With HSE06-D3(BJ)//r²SCAN+rVV10 with a ωB97M-V cluster correction, we obtain for the etch step (*O)2SiF2 + ClF3(g) → (*O)SiF3 + *OClF2 (ClF3 breaking the Si-O back bond; once the site has reacted with 1 HF) on non-crystalline SiO2 bearing 4.1 fluorine atoms per nm² (reacting Si: initial d(Si-F) = 1.56, 1.57 Å, d(Si-O) = 1.60, 1.60 Å, 1.60 Å bond broken, 1.45 nm² supercell) (remark: r2SCAN+rVV10 missed its lab check on barriers; a lower path may exist; one patch of a glass that a learned potential made; one site of one small amorphous model; the surface is metastable, as it has a lower form) a ΔE‡ relative to the adsorbed reactants of 0.81 eV, a transition state energy ETS referenced to the free reactants of 0.51 eV, a reverse barrier height of 0.78 eV and an effective activation energy Ea,eff (greatest rise from any state to any later state) of 0.81 eV.
Calculations on the etch step (*Ge)2(*GeH)Ge(SH) + H2O(g) + H2O(g) → (*Ge)2(*GeH)Ge(OH) + H2O(g) + H2S(g) (H2O replacing SH, with a second H2O as the proton's relay) on half-SH, half-H terminated Ge(100)-(2×1) surface (one of each per dimer, every SH on the same side of the row) (the site Ge atom begins bonded to S at 2.26 Å and to Ge at 2.45, 2.46, 2.50 Å, 1.28 nm² lateral cell) with r²SCAN+rVV10 (remark: this method missed its lab check on barriers) yield an intrinsic barrier from the adsorbed state of 1.32 eV, an apparent activation barrier relative to the separated reactants of 0.25 eV, a reverse barrier height referenced to the adsorbed products of 0.07 eV and a highest overall barrier between any state and a later state, with the desorption step counted of 1.53 eV.